Computed values

ScNi5 (20-21) [P6/mmm, #191] by r2SCAN → surface energy γ 2.18 J/m^2
Mg3Al2Se6 (11-23) [R3, #146] by r2SCAN → surface energy γ 0.47 J/m^2
Li2BiSe3 (01-1) [P-1, #2] by r2SCAN → surface energy γ 0.19 J/m^2
CaFe6Ga6 (101) [Immm, #71] by r2SCAN → surface energy γ 1.48 J/m^2
Hf3ZrO8 [P1], (1-11) surface by r2SCAN (remark: may be polar) → surface energy γ 1.64 J/m^2
NbNi12Sb3 (100) [Pmm2, #25], no spin by r2SCAN → surface energy γ 1.52 J/m^2
Ca2TeO5 [C2/c], (10-2) surface by r2SCAN → surface energy γ 1.08 J/m^2
6H-A Ba3NiSb2O9 (0001) by r2SCAN → surface energy γ 0.96 J/m^2
niobium monophosphide (001) [I41md, #109] by r2SCAN → surface energy γ 2.40 J/m^2
ScAl2CON (10-11) [R3m, #160] by r2SCAN → surface energy γ 2.51 J/m^2
LiAgAl2Se4 (110) [I-4, #82] by r2SCAN → surface energy γ 0.49 J/m^2
CaNdNiO4 (001) [I4mm, #107] by r2SCAN → surface energy γ 1.14 J/m^2
LiCu2P2 [I4/mmm], (102) surface by r2SCAN → surface energy γ 0.77 J/m^2
Nb8Mn (321) [I4/mmm, #139] by r2SCAN → surface energy γ 2.48 J/m^2
diphosphorus tetrabromide (11-1) [P-1, #2] by r2SCAN+D4 → surface energy γ 0.11 J/m^2
Ta3AlC (210) [Pm-3m, #221] by r2SCAN → surface energy γ 2.08 J/m^2
FeNiPt6 (112) [P4/mmm, #123] by r2SCAN → surface energy γ 1.75 J/m^2
LiSc4O5 (110) [I4/m, #87] by r2SCAN → surface energy γ 1.42 J/m^2
Au2I3Cl (100) [P-1, #2] by r2SCAN+rVV10 → surface energy γ 0.17 J/m^2
copper(II) metavanadate (011) [P-1, #2] by r2SCAN → surface energy γ 0.52 J/m^2
La3Ni13B2 (0001) [P6/mmm, #191] by r2SCAN → surface energy γ 1.72 J/m^2
SrCa3Pt (130) [Cmmm, #65] by r2SCAN → surface energy γ 0.50 J/m^2
Mn2GeO4 [Pbam], (101) surface by r2SCAN+U → surface energy γ 1.01 J/m^2
Hf2NiAs (10-1) [P21/m, #11], no spin by r2SCAN → surface energy γ 1.67 J/m^2
Ta2AuAl3 (20-21) [P63/mmc, #194] by r2SCAN → surface energy γ 2.02 J/m^2
ZnNi9O10 [P-1], (120) surface by r2SCAN → surface energy γ 1.10 J/m^2
sodium hexahydroaluminate (11-1) [P21/c, #14] by r2SCAN → surface energy γ 0.43 J/m^2
disulphur dinitride (012) [P21/c, #14] by r2SCAN+rVV10 → surface energy γ 0.19 J/m^2
LiSbS (201) [P4/nmm, #129] by r2SCAN → surface energy γ 0.24 J/m^2
TeSe [P3121], (10-12) surface by r2SCAN+rVV10 → surface energy γ 0.30 J/m^2
Ruddlesden–Popper Sr4V3O10 (001) by r2SCAN → surface energy γ 0.71 J/m^2
MnGa2 (110) [P4/mmm, #123] by r2SCAN → surface energy γ 1.25 J/m^2